At the DFT (PBE) level, Cu2MnSnTe4 (space group I-42m) shows a ΔEf of -0.03 eV atom⁻¹.
At the DFT (PBEsol) level, tetragonal TaNb2N3 (space group I4/mmm, No. 139) shows a ΔEf of -1.17 eV atom⁻¹.